## Al2TlTeBr5 in P1
HSEsol results
atomic volume: 34.8 A^3/atom

## Fe2Ca3O5Br2 in Imm2
r2SCAN+U results
maximum magnetic moment on an individual atom: 3.77 μ_B
saturation magnetisation μ_0M_s: 0.00 T
energy by which FM order is favored over the best competing order: -305 meV per magnetic atom